crystal; symmetry; method; ΔH_f [eV/atom]
intermetallic Ni2AuIn; P4/mmm; LAK; -0.01
magnesium tin zinc oxide Mg2SnZn2O5; R3m; BEEF-vdW; -1.84
Mn5SbAs4; Immm; hybrid DFT (HSE06); -0.33
Y5SbAs4; Immm; MS-PBEl; -1.54
Pb8S3Se4Te; R3m; DFT (r2SCAN); -0.66
InAl3P3As; Pm; DFT-PBEsol; -0.44
intermetallic BaRh3Ga2; P6/mmm; DFT-PBEsol; -0.61
Ag2CdGeS2Se2; Fmm2; hybrid DFT (HSE06); -0.41
CaInO2Br; C2/m; hybrid DFT (HSE06); -2.11
KZrF5; Immm; SevenNet-0 (machine-learned potential); -3.46
intermetallic TaNbW2Mo8; P-1; PET-OMAD-S (machine-learned potential); -0.07
Cu2In2SSe3; C2; DFT-PBEsol; -0.43